DFT results

Formula & Symmetry & Method & Remark & Result \\
\hline
CdZn$_{5}$Se$_{3}$Te$_{3}$ & P3m1 & DFT-r2SCAN & without LO-TO splitting & highest phonon wavenumber at q = 0 (without LO–TO splitting) 233 cm^-1 \\
Ag4InSn & Amm2 & AM05 & - & N(E) within ~0.4 eV of E$_{F}$ 0.254 states/eV per atom \\